Simulation summary

r2SCAN predicts that an O atom (bonded to 2 In, 1 Ga and 1 Zn; 2.75 Å from the defect) at an O vacancy holding one H (charge -1; as H on metal; the missing O was bonded to 2 In and 1 Ga; nearest metals Ga at 2.0 Å, In at 2.4 Å, In at 2.4 Å, Zn at 3.1 Å and Ga at 3.1 Å) in amorphous In-Ga-Zn oxide (In:Ga:Zn = 2:1:3) (remark: such values missed their lab check; a learned potential made the glass; it may ionize in a larger cell; metals trap two of the electrons, and in HSE06 such forms are almost never as stable as charge +1; includes a lasting rearrangement of the glass) has a ¹⁷O quadrupolar coupling constant C_Q of -3.21 MHz and an electric-field-gradient (EFG) asymmetry η of 0.71.
rev-vdW-DF2//r2SCAN+rVV10 predicts that the reaction O-H* + SiH2Cl2 → O-SiH2Cl* + HCl (first ligand exchange) on Ge(100)-(2×1) with each dimer carrying OH on one atom and H on the other, OH always on the same side of the row (1.28 nm² surface cell) (remark: r2SCAN+rVV10 missed its lab check on barriers) has an energy barrier measured from the adsorbed state of 0.24 eV, an apparent activation energy (TS relative to the separated reactants) of -0.27 eV, a reverse barrier height with respect to the products in their adsorbed state of 0.46 eV and an overall energy barrier including desorption (largest rise from any state to a later one) of 0.42 eV.
r2SCAN predicts that an O atom (bonded to 3 Ga; 2.76 Å from the defect) at an O vacancy (charge +2; the missing O was bonded to 2 Ga and 1 Zn; nearest metals Ga at 2.0 Å, Zn at 2.2 Å, Ga at 2.2 Å, Ga at 2.9 Å and Ga at 2.9 Å) in amorphous oxide with a metal composition of In:Ga:Zn = 1:3:2 (remark: not checked against measurements; a learned potential made the glass; without the cell's charged background, about 0.2 eV higher per unit of positive charge; with the core hole its sign may differ) has an O 1s XPS binding energy shift (initial-state approximation) referenced to the mean of all O sites in the defect-free film of 0.60 eV and an initial-state ΔBE(O 1s) vs. the same atom without the defect of 0.43 eV.
rev-vdW-DF2 gives the reaction Cu(hfac)(cod)* → Cu(hfac)* + cod* on Al-terminated θ-CuAl2(001) precovered with 15.9 Al per nm² (1.83 nm² cell, cod: 1,5-cyclooctadiene, hfac: hexafluoroacetylacetonate) (remark: this method missed its lab check on clean surfaces' barriers; the surface itself rearranges; the saddle has no imaginary mode on a rigid slab) a forward activation barrier from the adsorbed reactant of 0.56 eV.
ωB97M-V//ωB97X-D3(BJ) predicts that the gas-phase dissociative ionization e⁻ + MnEt(CO)5 → MnEt(CO)4 + CO⁺ + 2 e⁻ (remark: not checked against measurements) has a thermochemical threshold at 0 K of 15.08 eV.
DD-PBE0 on HSE06 geometries predicts that a substitutional Re impurity at the Zn site (ReZn) in zinc oxide ZnO (charge +3, spin 1, about C3v symmetry, nucleus: Zn with 4 O at 1.90 to 2.23 Å, 3.11 Å from the atom with the most spin, mean of 3 alike) has a ⁶⁷Zn quadrupolar coupling constant C_Q of 44.3 MHz and an atomic spin population (Voronoi partitioning) of 0.010 electrons.
RPBE//r2SCAN+rVV10 predicts that the reaction OH(surface) + HBr(g) → Br(surface) + H2O(g) on AlN(10-10) with OH singly capping each uppermost Al and H singly capping each uppermost N, 2.2 OH per nm² of which are substituted by Br (0.93 nm² surface cell) (remark: not checked against measurements; the starting surface has a lower form) has an integral reaction energy at this coverage, averaged from zero coverage of -0.01 eV and a coverage-averaged reaction energy, 1.1 nm⁻² → this coverage of 0.03 eV.
RPBE//r2SCAN+rVV10 predicts that the reaction Y* + 3 HCl(g) + PEt3(g) → Y vacancy holding 3 H + YCl3(PEt3)(g) at a top Y atom (originally bonded to 5 O) on clean (111) surface of bixbyite Y2O3 (1.94 nm² surface cell) (remark: not checked against measurements) has a ΔE_rxn per atom removed (overall reaction) of -1.81 eV.